Computed values

## InAl3As4 (space group P-43m), Ba on Al's site, an ordered alloy
hybrid DFT (HSE06) results
remark: not checked against measurements
most positive stable charge state: 1 e
lowest stable net charge: -1 e

## coherent epitaxial Si0.5Ge0.5 film on Si(001), Si atom (bonded to 1 H at 1.65 Å, 3 Si at 2.32 to 2.34 Å and 1 Ge at 2.58 Å; bonded to the added H; 6.6 Å into the Si0.5Ge0.5 from the interface) at interstitial H (charge -1; 7.5 Å into the Si0.5Ge0.5 from the interface) in a stack
HSE06 ΔSCF results
remark: atoms' shifts narrowly missed their lab check; one small model of the interface; the frozen core made Si's shifts 12% too large in test molecules
EB(Si 2p) − ⟨EB⟩(Si 2p inside defect-free Si0.5Ge0.5): -0.46 eV

## a-In–Ga–Zn–O with cation ratio In:Ga:Zn = 1:3:2, O atom (bonded to 1 In, 2 Ga and 1 Zn; 2.37 Å from the defect) at an O vacancy holding two H (charge 0; as two H on metals; the missing O was bonded to 2 Ga and 2 Zn; nearest metals Zn at 1.9 Å, Ga at 2.0 Å, Ga at 2.1 Å, Zn at 2.4 Å and Zn at 3.4 Å)
LAK on r2SCAN geometries results
remark: such values missed their lab check; a learned potential made the glass
¹⁷O C_Q: 3.27 MHz

## wurtzite GaN with Be on 4.17% of the cation sites and Zr on 4.17% of the cation sites, stress-free, one quasi-random Ga44Be2Zr2N48 cell, lowest unconstrained path found for polarization reversal in 48 formula units
DFT (r2SCAN) results
remark: not checked against measurements
ferroelectric switching barrier: 107.4 meV per formula unit

## CaAg2 (space group Imma, #74)
DFT (r2SCAN) results
remark: not checked against measurements
squared Drude plasma frequency (ħω_p)² along a: 34.6 eV²
bb component of the squared intraband plasma frequency, (ħω_p,bb)²: 22.8 eV²
(ħω_p,c)²: 26.0 eV²

## wurtzite AlN (space group P63mc), Si on Al's site next to Ti on Al's site, charge -1, spin 3/2, about C1 symmetry, nucleus: Al with 4 N at 1.84 to 1.95 Å, 2.9 Å from the atom with the most spin
r2SCAN on HSE06 geometries results
remark: the isotropic part lacks core polarization
²⁷Al isotropic hyperfine coupling constant: 1.19 MHz
b(²⁷Al) = (A∥ − A_iso)/2: 2.39 MHz

## Ir in place of one Rh atom in the top plane of the Rh(110) surface
r2SCAN+rVV10 on rescaled rev-vdW-DF2 geometries results
remark: the same calculation in rev-vdW-DF2 missed its lab check on pure metals
substitution energy of Ir for Rh relative to bulk Ir and bulk Rh: 0.26 eV
segregation energy E_seg with respect to the same type of site at a depth of 5.2 Å (negative if this site is favoured): 0.31 eV

## amorphous indium gallium oxide with an atomic In:Ga ratio of 1:2, O atom (bonded to 1 In and 2 Ga; 3.22 Å from the defect) at an O vacancy (charge 0; the missing O was bonded to 1 In and 2 Ga; nearest metals Ga at 1.7 Å, In at 1.8 Å, Ga at 2.4 Å, Ga at 3.4 Å and Ga at 3.4 Å)
HSE06 on r2SCAN geometries results
remark: such values missed their lab check; a learned potential made the glass; it may ionize in a larger cell
¹⁷O C_Q: 4.98 MHz

## MgO (space group Fm-3m), vacancy of Mg, net spin 2 μB at charge 0 and 1 μB at charge -1
HISS results
remark: such values missed their lab check
Eem for electron capture at q = 0 (vertical, if radiative): 4.85 eV
vertical optical transition energy for hole ionization at q = 0: 2.96 eV

## 4H-carborundum, Ir substituting for C (IrC), 4H polytype, quasi-cubic (k) C site, charge -1, Ir relaxed off the site, no free-carrier scattering, 1e20 defects/cm³, averaged over directions
r2SCAN + T-matrix and Boltzmann transport results
remark: this method missed its lab check on dopants that give free carriers
phonon thermal conductivity at 300 K with the defect's mass mismatch but unchanged force constants: 131 W/(m K)

## cubic Y2O3 (space group Ia-3), Pd migration by the interstitial mechanism, path: the lowest for long-range travel, charge 0
DFT (PBEsol) results
remark: a rival form or path lies close; not checked against measurements
minimum eigenvalue of ΔPij = Pij(saddle) − ⟨Pij(ground state)⟩, averaged over orientations, P being the elastic dipole tensor (positive for expansion): -4.2 eV
second-largest eigenvalue of the migration dipole tensor P_sad − ⟨Pgs⟩, ground state averaged over its orientations, positive sign for dilation: -2.4 eV
largest principal value of the saddle-point elastic dipole tensor relative to the orientationally averaged ground-state dipole tensor (positive for lattice expansion): -2.0 eV

## bare Ag(111), reaction ZnEt2 → ZnEt* + Et* (dissociative adsorption), 1.15 nm² cell
transition-state theory on rev-vdW-DF2//r2SCAN+rVV10 results
remark: r2SCAN+rVV10 missed its lab check on barriers
log10 of the reaction rate per free site in s⁻¹ from the gas at 1 Torr and 200 °C: 4.1
log10 of the reaction rate per free site in s⁻¹ from the gas at 1 Torr and 300 °C: 3.5
log10 of the reaction rate per free site in s⁻¹ from the gas at 1 Torr and 400 °C: 3.2
log10 k (s⁻¹) for barrier crossing from the adsorbed state, 100 °C: 8.3
log10 k (s⁻¹) for barrier crossing from the adsorbed state, 200 °C: 9.2
log10 k (s⁻¹) for barrier crossing from the adsorbed state, 300 °C: 9.8

## a-In–Ga–Zn–O with cation ratio In:Ga:Zn = 2:1:3, In atom (bonded to 5 O; 3.79 Å from the defect) at interstitial H (charge -1; as H on metal; nearest metals Zn at 1.7 Å, In at 1.9 Å, Zn at 2.9 Å, Zn at 3.4 Å and Ga at 3.5 Å)
HSE06 on r2SCAN geometries results
remark: such values missed their lab check, which had only other elements; a learned potential made the glass; usually not the lowest form at this charge; includes a lasting rearrangement of the glass
¹¹⁵In NMR quadrupolar coupling parameter C_Q: -327 MHz

## (0001) surface of β-Si3N4 with OH and NH coverages of 6.0 and 6.0 nm⁻², surface O atom (bonded to H and Si, and to Mg of the adsorbate; donating an H bond to N; level with the adsorbate-free surface's top heavy atom) beside intact adsorbed MgCp2, coverage 0.67 per nm²
HSE06 ΔSCF on r2SCAN+rVV10 geometries results
remark: its lab check passed, but had no case like this; the surface is metastable, as it has a lower form
O 1s binding energy (referenced to the vacuum level of the adsorbate-free surface, calibrated to one measured line): 538.00 eV

## amorphous Al2O3 surface with F at an areal density of 7.2 atoms/nm², Si atom (in Cl2HSi; bonded to H and 2 Cl, and to O of the surface) of reacted SiHCl3 (split into Cl2HSi (on O) and Cl (on Al)), coverage 0.90 per nm²
r2SCAN ΔSCF on r2SCAN+rVV10 geometries results
remark: not checked against measurements; one small patch, and a learned potential made the glass; the surface is metastable, as it has a lower form; other products may be lower
Si 2p3/2 BE relative to that of Si coordinated to H and 3 Cl in SiHCl3 vapor: -0.46 eV
initial-state part of the Si 2p3/2 BE shift, referenced to Si bonded to H and 3 Cl in gaseous SiHCl3: 0.46 eV
screening contribution to the Si 2p3/2 CLS with respect to Si bonded to H and 3 Cl in SiHCl3(g): -0.92 eV

## amorphous indium gallium oxide with an atomic In:Ga ratio of 1:5, O atom (bonded to 1 In and 2 Ga; 3.56 Å from the defect) at an O vacancy (charge +2; the missing O was bonded to 3 Ga; nearest metals Ga at 2.1 Å, Ga at 2.4 Å, Ga at 3.0 Å, Ga at 3.1 Å and Ga at 3.6 Å)
HSE06 on r2SCAN geometries results
remark: such values missed their lab check; a learned potential made the glass; includes a lasting rearrangement of the glass; the sign means little, as η is near 1
¹⁷O C_Q: -4.84 MHz